Simulation summary

1. GaAg2Ti3 (space group #123): PET-OMAD-S (machine-learned potential) bulk modulus B 118 GPa
2. Fe2MnS4 (space group #12): HSE12 theoretical bandgap energy 0.00 eV
3. Co3Ta8C (space group #89): r²SCAN DOS near EF (about ±0.4 eV) 0.782 states/eV per atom
4. Ag2La2Mg2Si3Ge (space group #5): GGA-PBEsol DOS near EF (about ±0.2 eV) 0.454 states/eV per atom
5. GeO2 (space group Pnma): GW (G₀W₀@PBEsol) theoretical bandgap energy 5.24 eV; vs experiment: GeO2 (rutile, P42/mnm): band gap 4.68 eV
6. A15 RhV3: r²SCAN electron-phonon coupling constant λ 0.263, electron mean free path (EMFP) at 300 K 6.754 nm
7. Pt3Zr3Ge2C (space group #119): PBEsol0 theoretical direct band gap 1.677 eV
8. AuLiAg6Pt4 (space group #139): GGA-PBEsol density 14.36 g/cm3, mean nearest-neighbour (NN) spacing 2.775 Å, cell length a 3.924 Å, unit-cell edge length c 24.50 Å, ⟨dNN⟩ (Ag site, 12-fold coordination) 2.813 Å
9. Pb4GeS3Se2 (space group I4mm): TASK average electron effective mass 0.30 m0
10. inverse Heusler AlFeMn2: HSE12 (remark: doubtful) speed of sound (longitudinal, polycrystalline) 5.299 km s⁻¹, transverse elastic wave velocity in the polycrystal 3.071 km s⁻¹, Debye temperature derived from elastic moduli 406.1 K
11. InSb3STeSe4 (space group #8): r2SCAN+D3(BJ)-ATM E_f -0.36 eV/atom
12. MnNa2GeS4 (space group #82): r²SCAN highest Γ-point phonon frequency of the simulation cell 393.4 cm⁻¹, largest atomic spin magnetic moment 4.311 μ_B
13. W2Ni2TiHf (space group #44): r2SCAN+rVV10 E_f -0.06 eV/atom
14. Zn5MgO6 (space group #21): GGA-PBEsol lowest optical-branch frequency at the BZ center (negative for an imaginary mode) 114.0 cm⁻¹, average lattice thermal conductivity at 300 K 28.75 W/m·K, Tr(κL)/3 at 300 K with zero isotopic mass variance 30.99 W/m·K
15. Si2GeSn (space group #25): PET-OMAD-S (machine-learned potential) E_f 0.09 eV/atom
16. GaYN2 (space group #115), -0.5% strain applied along the [100] axis: GLLB-SC theoretical direct band gap 2.760 eV